Q: What does GGA-PBE give for a (010)-oriented ZrCs2PAs surface [Immm] (10.7 Å film)?
A: The work function is 2.84 eV.

Q: What does DFT-LDA give for a (001)-oriented B20 nickel monosilicide surface [P213] (6.7 Å film)?
A: The work function is 4.73 eV.
In experiments on NiSi (Pnma), the work function is 4.84 eV (approximate value).

Q: What does GGA-PBE give for a freestanding sheet of WNbS2Te2?
A: The work function is 5.59 eV.

Q: What does GGA-PBEsol give for a (001)-oriented lacunar spinel GaV4S8 surface [F-43m] (14.4 Å film)?
A: The work function is 5.28 eV.

Q: What does r²SCAN give for a film, in (100) orientation, of Rh5Ir (about 13 Å thick ({111} on the underlying cubic axes))?
A: The work function is 5.07 eV.

Q: What does DFT-LDA give for a (111)-oriented fluorite-type nickel disilicide surface (9.3 Å film)?
A: The work function is 4.58 eV.
In the lab, NiSi2 (Fm-3m) shows a work function of 5.03 eV.

Task: estimate the GGA-PBEsol result for the (001) surface of Ni [Fm-3m] (8.7 Å film).
Answer: work function 5.06 eV
In experiments on the (001) surface of Ni (Fm-3m), the work function is 5.22 eV ((001) face).

Task: estimate the vdW-DF-cx result for a freestanding sheet of SnVS4 [P2/m] (1 layer).
Answer: work function 5.87 eV

Task: estimate the GGA-PBE result for the (100) surface of TiVO4 [P-421m] (4.6 Å film).
Answer: work function 5.31 eV

Q: What does GGA-PBE give for a (0001) film of Ru (about 9 Å thick, with Pt for the outermost Ru)?
A: The work function is 5.41 eV.

Q: What does GGA-PBEsol give for a (001)-oriented ReMo2 surface [Fmmm] (19.9 Å film)?
A: The work function is 4.82 eV.

Task: estimate the r²SCAN result for a (101)-oriented AlTh2 surface [I4/mcm] (11.2 Å film).
Answer: work function 3.13 eV